Simulation summary

| Compound | Symmetry | System | Functional | Remark | Mean atomic volume [Å³/atom] |
|---|---|---|---|---|---|
| Mo₃Cr | Immm | - | HSE06 hybrid DFT | - | 14.4 |
| Rb2VCl3F | Immm | +1.6% uniaxial strain along [001] | DFT (PBEsol) | not the ground state | 24.5 |